Simulation summary

| crystal | system | method | remark | nuclear quadrupole coupling constant C_Q of ¹⁷O [MHz] |
|---|---|---|---|---|
| reduced-density amorphous InGaZnO4 (ρ = 5.53 g cm⁻³) | O atom (bonded to 2 In and 2 Zn; 2.97 Å from the defect) at an O vacancy holding one H (charge +1; as H on metal; the missing O was bonded to 1 Ga and 2 Zn; nearest metals Ga at 1.7 Å, Zn at 2.0 Å, Ga at 3.0 Å, Zn at 3.1 Å and Ga at 3.7 Å) | HSE06 on r²SCAN geometries | such values missed their lab check; a learned potential made the glass | -2.59 |